Crystal & Space group & System & Method & Result \\
\hline
NaYOsH₆ & #216 & - & PBEsol & mean electron effective mass 0.65 electron masses \\
Au₂CdSiTe₄ & #82 & on the lattice of Au2ZnSiTe4 & HSE06 & calculated band gap 0.73 eV \\